compound; symmetry; case; functional; remark; result
sapphire (Al₂O₃); -; (Cuᵢ + C(O)) complex, charge +1, spin 1, about C1 symmetry, nucleus: O with 4 Al at 1.92 to 2.07 Å and 1 Cu at 2.10 Å, 2.8 Å from the atom with the most spin; DD-PBE0 on HSE06 geometries; -; "isotropic ¹⁷O hyperfine coupling a -20.6 MHz; axial ¹⁷O hyperfine coupling b (A∥ = a + 2b) -4.83 MHz; quadrupole coupling eQVzz/h of ¹⁷O 1.81 MHz; net spin on the atom (in its Voronoi cell) 0.055 electrons"
rutile TiO₂; -; (Vac(O) + Mg(Ti)) complex, charge -1, spin 1/2, about C1 symmetry, nucleus: O with 3 Ti at 1.88 to 2.04 Å, 2.04 Å from the atom with the most spin, mean of 2 alike; PBEsol on HSE06 geometries; -; "isotropic ¹⁷O hyperfine coupling a 3.46 MHz; axial ¹⁷O hyperfine coupling b (A∥ = a + 2b) -1.63 MHz; net spin on the atom (in its Voronoi cell) 0.010 electrons"
ordered Hf₀.₅Zr₀.₅O₂; Pc, no. 7; (Sc(Hf) + Al(Hf)) complex, polar orthorhombic phase, Hf and Zr in alternate (001) planes, charge -1, spin 1/2, about C1 symmetry, nucleus: O with 1 Al at 1.91 Å, 1 Zr at 2.33 Å and 1 Sc at 2.58 Å, with the most spin; DD-PBE0 on HSE06 geometries; this charge is never the stable one; "isotropic ¹⁷O hyperfine coupling a -43.6 MHz; axial ¹⁷O hyperfine coupling b (A∥ = a + 2b) -115 MHz; quadrupole coupling eQVzz/h of ¹⁷O -12.3 MHz; net spin on the atom (in its Voronoi cell) 0.751 electrons"
hexagonal La2O3; P-3m1; Fe on La's site, charge +1, spin 3, about Cs symmetry, nucleus: O with 1 Fe at 1.92 Å and 3 La at 2.37 Å, 1.92 Å from the atom with the most spin; r²SCAN on HSE06 geometries; in a test radical the isotropic part was over 25% off the all-electron value; "isotropic ¹⁷O hyperfine coupling a -11.8 MHz; axial ¹⁷O hyperfine coupling b (A∥ = a + 2b) -2.43 MHz"
cubic Y₂O₃; -; point defect Ti(Y), charge +2, spin 1/2, on the Y site with 6 O at a mean 2.28 Å, about C1 symmetry, nucleus: O with 1 Ti at 1.96 Å and 3 Y at 2.39 to 2.53 Å, 2.94 Å from the atom with the most spin; DD-PBE0 on HSE06 geometries; -; "isotropic ¹⁷O hyperfine coupling a -4.72 MHz; axial ¹⁷O hyperfine coupling b (A∥ = a + 2b) -6.20 MHz; quadrupole coupling eQVzz/h of ¹⁷O -0.95 MHz; net spin on the atom (in its Voronoi cell) 0.035 electrons"
monoclinic HfO₂; P2₁/c, no. 14; (Ba(Hf) + Ba(Hf)) complex, charge -1, spin 1/2, about C1 symmetry, nucleus: O with 1 O at 2.01 Å and 3 Hf at 2.07 to 2.28 Å, 2.01 Å from the atom with the most spin; PBEsol on HSE06 geometries; this charge is never the stable one; "isotropic ¹⁷O hyperfine coupling a -72.4 MHz; axial ¹⁷O hyperfine coupling b (A∥ = a + 2b) -65.1 MHz; quadrupole coupling eQVzz/h of ¹⁷O -5.84 MHz; net spin on the atom (in its Voronoi cell) 0.416 electrons"
monoclinic ZrO₂; P2₁/c, no. 14; (C(O) + C(O)) complex, charge +1, spin 1/2, on the O site with 3 Zr at a mean 2.09 Å and the O site with 3 Zr at a mean 2.09 Å, about C1 symmetry, nucleus: O with 4 Zr at 2.13 to 2.34 Å, 2.74 Å from the atom with the most spin; HSE06; -; "isotropic ¹⁷O hyperfine coupling a -5.23 MHz; axial ¹⁷O hyperfine coupling b (A∥ = a + 2b) -1.93 MHz; quadrupole coupling eQVzz/h of ¹⁷O -0.78 MHz; field-gradient asymmetry η 0.47; net spin on the atom (in its Voronoi cell) 0.015 electrons; net s spin on the atom (in its PAW sphere) 0.001 electrons"
beta-Ga2O3; C2/m; Ca on Ga's site next to a vacancy of O, charge +2, spin 1/2, on the Ga site with 4 O at a mean 1.84 Å and the O site with 3 Ga at a mean 1.91 Å, about C1 symmetry, nucleus: O with 3 Ga at 1.85 to 1.99 Å, 2.58 Å from the atom with the most spin; DD-PBE0 on HSE06 geometries; -; "isotropic ¹⁷O hyperfine coupling a -25.9 MHz; axial ¹⁷O hyperfine coupling b (A∥ = a + 2b) -19.0 MHz; quadrupole coupling eQVzz/h of ¹⁷O 3.74 MHz; net spin on the atom (in its Voronoi cell) 0.107 electrons"
low quartz (SiO₂); -; (Liᵢ + B(Si)) complex, charge -1, spin 1/2, about C1 symmetry, nucleus: O with 2 Si at 1.60 to 1.75 Å and 1 Li at 2.09 Å, 1.75 Å from the atom with the most spin; DD-PBE0 on HSE06 geometries; this charge is never the stable one; "isotropic ¹⁷O hyperfine coupling a -205 MHz; axial ¹⁷O hyperfine coupling b (A∥ = a + 2b) -14.8 MHz; quadrupole coupling eQVzz/h of ¹⁷O -4.76 MHz; net spin on the atom (in its Voronoi cell) 0.115 electrons"
B1 MgO; -; (Ti(Mg) + Ga(Mg)) complex, charge -1, spin 1, about C2v symmetry, nucleus: O with 5 Mg at 2.05 to 2.15 Å and 1 Ga at 2.18 Å, 4.56 Å from the atom with the most spin, mean of 2 alike; HSE06; -; "isotropic ¹⁷O hyperfine coupling a 6.13 MHz; axial ¹⁷O hyperfine coupling b (A∥ = a + 2b) 0.55 MHz; quadrupole coupling eQVzz/h of ¹⁷O -0.80 MHz; field-gradient asymmetry η 0.05; net spin on the atom (in its Voronoi cell) -0.009 electrons; net s spin on the atom (in its PAW sphere) -0.001 electrons"
HfSiO4; I41/amd; Sc on Hf's site, charge 0, spin 1/2, about C1 symmetry, nucleus: O with 1 Si at 1.61 Å and 2 Hf at 2.12 to 2.26 Å, 2.63 Å from the atom with the most spin; HSE06; a lower, rearranged state exists; "isotropic ¹⁷O hyperfine coupling a -2.12 MHz; axial ¹⁷O hyperfine coupling b (A∥ = a + 2b) -7.09 MHz; quadrupole coupling eQVzz/h of ¹⁷O -2.46 MHz; field-gradient asymmetry η 0.75; net spin on the atom (in its Voronoi cell) 0.038 electrons; net s spin on the atom (in its PAW sphere) 0.001 electrons"
zircon (ZrSiO₄); -; point defect N(O), charge +3, spin 1, about C1 symmetry, nucleus: O with 1 Si at 1.63 Å and 2 Zr at 2.17 to 2.23 Å, 2.95 Å from the atom with the most spin; PBEsol on HSE06 geometries; "this charge is never the stable one; a lower, rearranged state exists"; "isotropic ¹⁷O hyperfine coupling a -1.88 MHz; axial ¹⁷O hyperfine coupling b (A∥ = a + 2b) -1.67 MHz; quadrupole coupling eQVzz/h of ¹⁷O -2.23 MHz; net spin on the atom (in its Voronoi cell) 0.019 electrons"